[rev-vdW-DF2] H2O* decomposition to OH* + H* over Ru(0001) in the presence of coadsorbed ethylcyclopentadienyl (EtCp) at 1.9 nm⁻², surface cell area 1.59 nm² (remark: not checked against measurements): energy of reaction with all species adsorbed separately = -0.55 eV